Calculated properties

At the HSE06 hybrid DFT level, Ga and La co-doped wurtzite AlN (8.33% and 8.33% of cation sites, respectively) (stress-free, one quasi-random Al40Ga4La4N48 cell) (remark: the same calculation in r2SCAN+rVV10 missed its lab check) shows a kt2 (electromechanical coupling) of 6.3 %. At the ωB97M-V//ωB97X-D3(BJ) level, the formation of PtH(CH₃)₂(OH) from Pt(CH₃)₂ and H₂O by gas-phase oxidative addition (remark: this method missed its lab check on transition metals' reaction enthalpies) shows an enthalpy change of the reaction at 298 K of 6.6 kJ/mol, a free enthalpy of reaction ΔrG at 100 °C and 1 bar of 59.0 kJ/mol, a free enthalpy of reaction ΔrG at 200 °C and 1 bar of 73.2 kJ/mol, a free enthalpy of reaction ΔrG at 300 °C and 1 bar of 87.2 kJ/mol and a free enthalpy of reaction ΔrG at 400 °C and 1 bar of 101.1 kJ/mol. According to ωB97M-V//ωB97X-D3(BJ), the gas-phase dissociative ionization e⁻ + Ni(CNMe) → Ni + CNMe⁺ + 2 e⁻ (CNMe: methyl isocyanide) (remark: not checked against measurements; unsure, as CCSD(T) disagrees; the double hybrid and the other functionals disagree) has a thermodynamic threshold energy at 0 K of 12.67 eV. At the r2SCAN + transition-state theory level, (H₂)_i in amorphous In–Ga–Zn–O (In:Ga:Zn = 1:3:6) (mean over sites beside voids) (remark: a learned potential made the glass; not checked against measurements) shows a common logarithm of the H₂ jump rate over the lowest barrier, per second, 100 °C, charge state 0 of -1.2, a common logarithm of the H₂ jump rate over the lowest barrier, per second, 250 °C, charge state 0 of 2.6 and a common logarithm of the H₂ jump rate over the lowest barrier, per second, 400 °C, charge state 0 of 4.7. At the HSE06 ΔSCF level, a Hf atom (bonded to 5 O at 1.94 to 2.19 Å and 1 F at 2.33 Å; bonded to the added F; 1.4 Å into the amorphous HfO2 from the interface) at an O vacancy with added F (charge +1; 0.1 Å into the amorphous HfO2 from the interface) in a stack of amorphous HfO₂ film on amorphous SiO₂ (remark: atoms' shifts narrowly missed their lab check; one small model of the interface; the frozen core made Hf's shifts 21% too large in test molecules) shows a Hf 4f binding energy shift with respect to the same atom without the defect of 0.54 eV. At the r2SCAN with semicore states level, an O atom (bonded to 2 In and 2 Zn at 1.95 to 2.21 Å) in amorphous 2:1:1 indium-gallium-zinc oxide (defect-free, quenched sample 5) (remark: such values missed their lab check; a learned potential made the glass) shows a ¹⁷O quadrupole coupling constant (C_Q) of 0.94 MHz. At the RPBE//rev-vdW-DF2 level, the elementary step *CH₃Cl → *CH₃ + *Cl on the Si/Ti-terminated (131) facet of TiSi₂ (C54 structure, a < b < c) (remark: not checked against measurements) shows a reaction energy at infinite separation of the adsorbed species of -1.67 eV. At the harmonic transition-state theory on optB88-vdW//rev-vdW-DF2 level, the dissociation of cyclo[C(CH₃)CH₂CH₂CH₂CH]* into cyclo[C(CH₃)CH₂CH₂CHCH]* and H* on the Si-terminated PtSi(011) surface (axes b < a < c) (remark: the same calculation in rev-vdW-DF2 missed its lab check on barriers; the saddle is mainly another motion than the bond's breaking) shows a lg(k_fwd/s⁻¹) at 200 °C of 1.9, a lg(k_fwd/s⁻¹) at 300 °C of 4.0, a lg(k_fwd/s⁻¹) at 400 °C of 5.5, a log₁₀(k_−1/s⁻¹), reverse step, per site with θ = 1 for each reacting adsorbate, T = 300 °C of 3.3 and a log₁₀ of the surface reaction probability per collision from the gas phase at 300 °C of -0.1. At the rev-vdW-DF2 level, the band of the umbrella of SiH3 bonded to Si (one mode per cell) at the reacting site after the step SiH4(g) → SiH3* + H* (at an adatom and the nearest rest atom (bare Si and bare Si)) on clean Si(111)-2×2 with adatoms (1.5 nm² cell) (remark: the product may have lower forms) shows a harmonic frequency of 830 cm-1. At the B3LYP-D4/C-PCM level, the first intermediate in the aqueous oxidation of the Ge-Si bond of GeH2(SiH3)-SiH3 (a cluster model of SiGe) by H2O2 with NH3 (3 further explicit waters, etchant at 1 mol/L, its parts already together, multistep oxidation; at this point: with the bond whole) shows a Ge–Si_LG distance (LG: leaving group) of 2.423 Å. According to rev-vdW-DF2//r2SCAN+rVV10, the reaction 1/2 O2(g) → O(surface) on initially bare Cu(110), after adsorbing 5.6 O per nm² (0.72 nm² cell) (remark: r2SCAN+rVV10 missed its lab check; a rebuilt layer, which a real surface needn't reach) has a ΔEr averaged over coverage from 0 to this value of -1.96 eV and an average reaction energy from 2.8 per nm² to this coverage of -2.09 eV. According to binary-encounter-Bethe (BEB) theory on Hartree-Fock orbitals with an ωB97M-V threshold, gaseous InClBr2 (name: dibromochloroindium) (remark: not checked against measurements) has a ⟨σ_ion v⟩ for Maxwellian electrons at kT_e = 2 eV of 2.9e-16 m³/s, a ⟨σ_ion v⟩ for Maxwellian electrons at kT_e = 3 eV of 2.8e-15 m³/s, a ⟨σ_ion v⟩ for Maxwellian electrons at kT_e = 5 eV of 2e-14 m³/s and a ⟨σ_ion v⟩ for Maxwellian electrons at kT_e = 10 eV of 1e-13 m³/s. At the rev-vdW-DF2 level, the reaction CH₂* → CH* + H* on Ir(111) precovered with 7.8 CH per nm² (1.03 nm² cell) shows a C-H separation at the saddle point for the dissociating bond of 1.41 Å, a modulus of the imaginary harmonic frequency of the transition structure on a rigid slab of 542 cm-1, a q_Bader(ads) at the TS of -0.27 e and a zero-point energy correction to the forward activation energy of -0.13 eV. According to RPBE on r2SCAN geometries, Si on W's site at the stacking fault on (110) in WSi2 (I4/mmm) (with a shift of 1/4[1-11]) (remark: not checked against measurements; the reference site may not be converged) has a ΔE_seg (site adjacent to the fault plane, nearest position, negative = segregation favored) of -0.602 eV. According to scalar-relativistic Hartree-Fock, an isolated pair of neutral B and Te atoms (lowest electronic state found, head-on collision, by centre-of-mass energy) (remark: not checked against measurements) has a minimum interatomic separation R_min in a collision at 1000 eV of 0.4073 Å and a minimum interatomic separation R_min in a collision at 3000 eV of 0.2564 Å. According to PBEsol ΔSCF on r2SCAN geometries, the Si_N–O_N pair in β-Si₃N₄ (No. 176) (charge -2, on the N site with 3 Si at 1.73 to 1.74 Å, atom: Si with 4 Si at 2.17 to 2.67 Å and 1 N at 2.75 Å, part of the defect) (remark: such values missed their lab check; the frozen core may make Si's shifts 10 to 20% too large) has a Si 2p core-level binding energy shift from the defect-free crystal of -4.99 eV. According to PBE0-D3(BJ)//ωB97X-D3(BJ), the product complex of the gas-phase silylation Ru(acac)2(CO)2 + SiH4 → Ru(SiH3)(acac)(CO)2 + Hacac (singlet; Hacac: acetylacetone (enol), acac: acetylacetonate) (remark: not checked against measurements) has a relative enthalpy ΔH at 298 K (isolated reactants taken as zero) of -41.4 kJ/mol. At the a collision-limit estimate on ωB97M-V//PBE0-D3(BJ) level, the gas-phase reaction Ru(CO)4(OH2) → Ru(CO)3(OH2) + CO (remark: not checked against measurements) shows an upper bound on log10(k∞/s⁻¹) at 200 °C of 6.9, an upper bound on log10(k∞/s⁻¹) at 300 °C of 8.8 and an upper bound on log10(k∞/s⁻¹) at 400 °C of 10.1. At the ωB97M-V//ωB97X-D3(BJ) level, the gas-phase dissociative ionization e⁻ + SiCl2(NMe3) → SiCl(NMe3) + Cl⁺ + 2 e⁻ (remark: not checked against measurements) shows a thermodynamic threshold energy at 0 K of 17.55 eV. According to rev-vdW-DF2 on r2SCAN+rVV10 geometries, one Ar atom + pristine 1L-WS₂ (1H phase, no substrate) (remark: r2SCAN+rVV10 missed its lab check on the few such cases measured) has a ΔE_ads in the physisorption well (negative when bound) of -0.098 eV. According to r2SCAN meta-GGA, Zn and Hf co-doped wurtzite AlN (8.33% and 8.33% of cation sites, respectively) ((0001) film at +1% biaxial strain, one quasi-random Al40Zn4Hf4N48 cell) (remark: not checked against measurements) has a static dielectric tensor component ε11 = ε22 at constant strain (3 ∥ c) of 8.75 and a static dielectric constant along c at fixed strain of 11.69. At the r2SCAN on r2SCAN+rVV10 geometries level, a C atom (in C6H18N3Zr; bonded to 3 H and N; C-N 1.46 Å) of reacted Zr(NMe2)4 (split into C6H18N3Zr (on O and Zr) and C2H6N (on Zr)) on ZrO₂(1̄11) (monoclinic, clean surface) (coverage 0.75 per nm²) (remark: other products may be lower) shows a Bader effective charge of carbon in the ground state of 0.29 e, a Bader charge on C in the core-hole state, including the charge of the hole of -0.80 e and a change in adsorbate Bader electron population from the ground state to the core-hole state (overestimates electron transfer) of 0.20. According to scalar-relativistic LDA, an isolated pair of neutral Ni and Mo atoms (lowest electronic state found, relative to the separate atoms) (remark: not checked against measurements) has an interatomic potential energy U(r) at r = 1.2 Å of 35.85 eV, an interatomic potential energy U(r) at r = 1.3 Å of 19.96 eV, an interatomic potential energy U(r) at r = 1.4 Å of 10.29 eV, an interatomic potential energy U(r) at r = 1.5 Å of 4.439 eV, an interatomic potential energy U(r) at r = 1.6 Å of 0.927 eV and an interatomic potential energy U(r) at r = 1.8 Å of -2.322 eV. According to a collision-limit estimate on CCSD(T)//PBE0-D3(BJ) with Lindemann falloff, the gas-phase reaction WBr5 → WBr4 + Br (remark: not checked against measurements; spin-orbit coupling is treated only roughly) has a log10 of an upper bound on the rate constant in s⁻¹ at 300 °C, in 100 Pa of N₂ of -1.4.